r2SCAN+rVV10 run on C2TaV in R-3m, neutral vanadium vacancy (Vac_V), 28 atoms/cell finished: density of states within about 0.4 eV of the Fermi level = 0.358 states/eV per atom
DFT (PBEsol) run on NbO4V in Imm2, (100) slab, 5.9-Å-thick slab finished: mean distance to the nearest neighbour = 1.829 Å, distance between the film's outermost nuclei = 5.194 Å, shortest distance between two atoms = 1.792 Å
TPSS run on HfO4V in F222 (remark: doubtful: the cells may be in different spin or electronic states, so their differences needn't come from the stated change) finished: magnetic moment = 0.2 μB per atom
HSEsol run on Ga2SSe in P-3m1, free-standing 2D crystal, 3-layer finished: computed smallest direct gap = 2.386 eV
r2SCAN meta-GGA run on MoS2Te2W, free-standing 2D crystal (remark: doubtful) finished: electron affinity = 4.8 eV
DFT (PBEsol) run on chalcopyrite CuGaSe2 in I-42d, mercury substitutional on copper (Hg_Cu), substituted fraction x = 1/8 finished: lattice constant a = 5.640 Å, lattice constant c = 11.20 Å, mean distance from the doped site to its 4 nearest neighbours = 2.645 Å, change in volume per atom = 3.419 %
DFT-LDA run on Ir3RuSe8 in R-3 (remark: doubtful: it includes the strain energy of another functional's geometry) finished: energy of mixing from RuSe2 and IrSe2 in the Pa-3 structure = 1.029 meV/atom
rVV10 run on Ge2Sc2Se5 in P-3m1 finished: lattice constant a = 3.971 Å, lattice constant c = 16.07 Å, density = 4.768 g/cm³, mean distance to the nearest neighbour = 2.756 Å, mean distance from Se to its 3 nearest neighbours = 2.769 Å
DFT (PBEsol) run on As6B5Ga in Cm, selenium substitutional on arsenic (Se_As) (site 5 of 6), substituted fraction x = 1/18 finished: computed widest gap near the Fermi level = 0.394 eV, computed gap between filled and empty levels = 0.000 eV
LDA (VWN) run on SeTeW in P-3m1, free-standing 2D crystal, 2-layer finished: computed band gap = 1.1 eV
r2SCAN meta-GGA run on S3Zr in P2_1/m, vanadium substitutional on zirconium, 25% V-doped, under +2% (001) epitaxial strain finished: net spin moment of the cell = 1 μB, largest spin moment on one atom = 1.358 μB
DFT (PBE) run on Cu2InAlO4 in P-3m1 finished: computed widest gap near the Fermi level = 0.636 eV, computed gap between filled and empty levels = 0.636 eV